DFT results

r2SCAN+rVV10 run on CeCs3Er3Se8 (R-3m) finished: distance to the next valence band = 0.00 eV
DFT (r2SCAN) run on Au2O16S4Sr (C2/m) finished: distance to the next valence band = 0.09 eV
r2SCAN+rVV10 run on CsNbSe4Sr (P21/m) finished: distance to the next valence band = 0.01 eV
DFT (r2SCAN) run on cubic F6GeRb2 finished: distance to the next valence band = 0.00 eV
r2SCAN+rVV10 run on As2Ba3P (P-62m) finished: distance to the next valence band = 0.00 eV
r2SCAN+rVV10 run on C12H17N3O7 (P-1) finished: distance to the next valence band = 0.21 eV
r2SCAN+rVV10 run on Li2ThSnCl8 (P-1) finished: distance to the next valence band = 1.07 eV
r2SCAN+rVV10 run on Ba2CaSe3 (P-3m1) finished: distance to the next valence band = 0.03 eV
r2SCAN+rVV10 run on Cs3Rb2Br5 (C2/m) finished: distance to the next valence band = 0.00 eV
r2SCAN+rVV10 run on AcKS2 (R-3m) finished: distance to the next valence band = 0.00 eV
r2SCAN+rVV10 run on Br3CdH4N (Pnma) finished: distance to the next valence band = 0.00 eV
DFT (r2SCAN) run on K5ScO4 (Pmmn) finished: distance to the next valence band = 0.00 eV
DFT (r2SCAN) run on NbO12Pa3Tl4 (Im-3m) finished: distance to the next valence band = 0.00 eV
DFT (r2SCAN) run on BaCs2F6Sr (P21/c) finished: distance to the next valence band = 0.00 eV
r2SCAN+rVV10 run on C16H6N4O4 (P21) finished: distance to the next valence band = 0.00 eV
DFT (r2SCAN) run on HfP2S6 (P42/m) finished: distance to the next valence band = 0.00 eV